DFT results

Within PBEsol on HSE06 geometries, Ca on Ga's site next to Mn on Ga's site in wurtzite GaN (space group P63mc) (charge +1, spin 1, about Cs symmetry, nucleus: Ga with 4 N at 1.91 to 2.02 Å, 3.25 Å from the atom with the most spin, mean of 2 alike) is found to have a nuclear quadrupole coupling constant (NQCC) of gallium-69 of 30.2 MHz and a Voronoi atomic spin population ρ of 0.012 electrons. V_Ga in β-Ga₂O₃ (charge +1, spin 1, on the Ga site with 4 O at a mean 1.84 Å, about C1 symmetry, nucleus: Ga with 6 O at 1.91 to 2.17 Å, 8.55 Å from the atom with the most spin) was studied in r2SCAN on HSE06 geometries (remark: a lower, rearranged state exists; the state is in doubt), where its nuclear quadrupole coupling constant (NQCC) of gallium-69 equals 24.0 MHz and its Voronoi atomic spin population ρ equals -0.001 electrons.